First-principles data

According to r2SCAN+rVV10, the reaction O-H* + SiMe3(NEt2) → O-SiMe3* + HNEt2 (first ligand exchange) on SiO2(101) surface (α-cristobalite) bearing 4.9 OH/nm² as single silanols (1.63 nm² cell) (remark: not checked against measurements) has an adsorption energy before reaction (negative if bound) of -1.02 eV, a reaction energy (from the separated reactants to the separated products) of -1.06 eV, a reaction energy (from the separated reactants to the adsorbed products, before desorption) of -1.46 eV and a desorption energy of the gaseous product of 0.40 eV. At the HISS level, cobalt substituting for zirconium in m-zirconia (net spin 5 μB at charge +2 and 4 μB at charge +1) (remark: the same atoms are lower as another defect; the spin is unsure; the host also self-traps holes; such values missed their lab check) shows a vertical photoionization energy (hole release from charge +2) of 2.28 eV. At the PBE0-D3(BJ)//ωB97X-D3(BJ) level, the electron-induced dipolar dissociation of gaseous IrF(NH2) into F⁻ and Ir(NH2)⁺ (remark: not checked against measurements; a ground state's spin is unsure) shows a thermochemical threshold energy at 0 K of 9.39 eV. At the LAK + Landauer transport level, Ta solute at the Σ5 (310)[001] STGB in bcc Mo (substituting for Mo, 3.19 solute atoms per nm²) (remark: the same calculation in r2SCAN missed its lab check on pure metals' clean boundaries; the solute hardly binds there; the solute's site lies off the boundary plane; may not be converged) shows a specific resistance added to the clean boundary's of 0.086 fΩ m², a specific resistance of 0.789 fΩ m², a mean electron reflection probability of 48.3 % and a Landauer conductance per area of 0.6122 ×10¹⁵ S/m². At the r²SCAN level, an O vacancy holding two H in amorphous In-Ga oxide (In:Ga = 3:1) (mean over sites) (remark: a learned potential made the glass; not checked against measurements; in r2SCAN it would probably ionise first at some sites) shows a lowest single-hop barrier (charge 0, H moves among the metals) of 0.78 eV. According to r²SCAN, interstitial fluorine at the commensurate Ru(0001)/NiAl(110) interface (one solute atom per 0.93 nm², matched at 8:15 surface cells, rotated by 30°, Ru strained by -0.2% and -2.2%) (remark: this method missed its lab check; an idealized interface, with no sites tried inside the Ru; the conductor would break within itself first) has a Rice-Wang change in the work of separation per solute atom (negative if embrittling) (solute on the Ru fracture surface) of -2.40 eV and a change in the work of separation per area (solute on the Ru fracture surface) of -0.41 J/m². At the HSE level, an adsorbed Mo atom on an isolated MoS2 monolayer (2H polytype) with both in-plane lattice constants expanded by 4% (remark: the same atoms are lower as another defect; such sites, shapes and spins missed their lab check) shows a net spin moment (charge +1) of 5 μB and a net spin moment (charge -1) of 1 μB. At the DD-PBE0 + transition-state theory with r2SCAN prefactors level, interstitial H in amorphous InGaZnO4 (mean over samples) (remark: a learned potential made the glass; the activation energy is too high, to judge by measurements) shows a log10 of the defect's diffusivity in cm²/s (charge +1, at 100 °C) of -19.2, a log10 of the defect's diffusivity in cm²/s (charge +1, at 200 °C) of -15.4, a log10 of the defect's diffusivity in cm²/s (charge +1, at 300 °C) of -12.9 and a log10 of the defect's diffusivity in cm²/s (charge +1, at 400 °C) of -11.2. At the r2SCAN-D4/SMD//B3LYP-D4 level, the aqueous-phase scission of the Si-C linkage by F⁻ in the Si(OH)3-CH3 cluster representing a low-κ organosilicate dielectric (3 further explicit waters, etchant at 1 mol/L, associative path) (remark: this method missed its lab check; the change with temperature is unreliable) shows a log10 of the Eyring rate per bond in s⁻¹ (80 °C, 1 mol/L of etchant) of -10.2. According to HSE06 ΔSCF on r2SCAN geometries, an In atom (neighbours O at 2.14, 2.16, 2.17, 2.25, 2.25 and 2.29 Å; nearest metal In at 3.08 Å; 2.72 Å from the defect) at interstitial H (charge +1; as a hydroxyl; nearest metals In at 2.6 Å, In at 2.7 Å, In at 2.7 Å, In at 2.8 Å and In at 3.0 Å) in amorphous indium-zinc oxide (5:1 In:Zn) (remark: not checked against measurements; a learned potential made the glass; without the cell's charged background, about 0.2 eV higher per unit of positive charge) has a core-level In 3d binding-energy shift (relative to its element's mean in the defect-free film) of 0.37 eV. According to transition-state theory on RPBE//r2SCAN+rVV10, the ligand transfer O* + NbCl5 → O-NbCl4* + Cl*, which hands Cl to a top Zn atom (originally bonded to 3 O) on pristine wurtzite ZnO(10-10) (1.34 nm² cell) (remark: not checked against measurements; a higher saddle may lie on the way) has a log10 of the rate constant of crossing the barrier in s⁻¹ (from the adsorbed state, 150 °C) of 11.9 and a log10 of the rate constant of crossing the barrier in s⁻¹ (from the adsorbed state, 250 °C) of 12.1. At the HSE06 on r2SCAN geometries level, an O atom (bonded to 2 In and 1 Ga at 1.85 to 2.15 Å) (the lower in coupling of 2 such) in amorphous indium-gallium oxide (2:1 In:Ga) (defect-free, quenched sample 2) (remark: such values missed their lab check; a learned potential made the glass) shows a quadrupole coupling C_Q of ¹⁷O of 4.55 MHz. At the HSE06 on r2SCAN geometries level, a Ga atom (neighbours O at 1.82, 1.85, 1.88 and 1.94 Å; nearest metal Ga at 2.94 Å; 4.19 Å from the defect) at interstitial H (charge 0; as H on metal; nearest metals Ga at 1.9 Å, Ga at 2.5 Å, In at 2.7 Å, Ga at 2.7 Å and In at 2.7 Å) in amorphous indium-gallium oxide (1:1 In:Ga) (remark: a learned potential made the glass; this form is never the stable one in HSE06) shows a net s spin on the atom (in its PAW sphere) of 0.002 electrons, a net p spin on the atom (in its PAW sphere) of 0.004 electrons and a net d spin on the atom (in its PAW sphere) of 0.001 electrons. According to HSE, a •N≡Ga3 center near the interface of Al2SiO5 on GaN(0001) (1.2 Å into the GaN from interface 2, the N face, (000-1), of GaN against Al2SiO5) (remark: one site in one model; this method missed its lab check) has an isotropic N-14 hyperfine coupling of the atom with the most spin (charge state 0) of 33.9 MHz. At the TASK on r2SCAN geometries level, Zr-doped InGaZnO4 (R3m, 25% of Zn sites substituted, 3.1×10²¹ cm⁻³) (crystal with Ga and Zn in separate layers, periodic array of neutral dopants, at the undoped r2SCAN lattice, no spin-orbit coupling) (remark: not checked against measurements; the Fermi level is uncertain) shows a Fermi level above the conduction band edge of 2.464 eV. At the r2SCAN+rVV10 level, polar orthorhombic (Pca21) HfO2 with uncompensated vacancies on 1.56% of the O sites (stress-free, Hf32O63 cell, uniform polarization reversal with the polar and spacer layers swapping roles) (remark: not checked against measurements; another path to the same state is lower) shows a switching barrier of 104.5 meV per formula unit.